According to DFT-r2SCAN, fcc Ba has a mean Bader charge (Ba) of 0.00 e. According to DFT-r2SCAN, rhombohedral Ca₄PuH₁₀ in R3̄m, #166 has a wavelength (dip in reflectance) of 600 nm and a reflectance (dip in reflectance) of 9 %. According to DFT-r2SCAN, tetragonal ScPd₂Pt in P4/mmm, #123 has an energy of formation of -1.0 eV/atom. At the DFT-r2SCAN level, tetragonal Zr₂AuGa₂ in P4/mbm, #127 shows a mean Bader charge (Zr) of 1.42 e, a mean Bader charge (Au) of -1.45 e and a mean Bader charge (Ga) of -0.69 e. According to DFT-r2SCAN, LaPtCuGa2 in P4/nmm has an interband ε2 (0.5 eV) of 75, an interband ε2 (0.75 eV) of 46, an interband ε2 (1 eV) of 33, an interband ε2 (1.25 eV) of 28, an interband ε2 (1.5 eV) of 21 and an interband ε2 (2 eV) of 15. According to DFT-r2SCAN, orthorhombic MgRhPt in Imma, #74 has an electrons per atom (filled shells, Pt 5d) of 9.1, a band centre from the Fermi level (filled shells, Pt 5d) of -3.76 eV, an electrons per atom (filled shells, Rh 4d) of 8.5 and a band centre from the Fermi level (filled shells, Rh 4d) of -2.52 eV. At the r2SCAN+U+rVV10 level, tetragonal Ca₂FeO₃Br in P4/nmm, #129 shows an electron density of states mass of 15 m_e, an effective density of conduction states at 300 K of 1.4e+21 per cm³, a distance to the next conduction band of its spin of 0.00 eV, a hole mass of 1.4 m_e, a hole density of states mass of 3.8 m_e and an effective density of valence states at 300 K of 1.9e+20 per cm³. At the DFT-r2SCAN level, tetragonal NbP in I4₁md, #109 shows a states at the Fermi level per eV per atom of its element (Nb 4d) of 0.093 and a states at the Fermi level per eV per atom of its element (P 3p) of 0.012. At the r2SCAN+rVV10 level, monoclinic ordered Sr₃SbAs₀.₅P₀.₅ in P2₁/c, #14 shows a bulk over shear modulus of 2.02, a longitudinal sound speed of 3.82 km/s, a transverse sound speed of 2.09 km/s, a mean sound speed of 2.33 km/s, a Debye temperature of 208 K and a minimum lattice thermal conductivity of 0.40 W/(m K). According to DFT-r2SCAN, the 119Sn Mössbauer spectrum of Cs4Mg2PbSn in Amm2 has an isomer shift against CaSnO3 or SnO2 (Sn) of 2.08 mm/s, a quadrupole splitting (Sn) of -0.32 mm/s, a field gradient Vzz (Sn) of 3.55 ×10²¹ V/m² and a field gradient's asymmetry (Sn) of 0.67. At the DFT-HSE06 level, rhombohedral Sr₆CdHf(BO₃)₆ in R3̄, #148 shows a calculated band gap of 6.0 eV. According to r2SCAN+U, LiGaUCl6 in P-31c has a magnetisation of 0.091 T.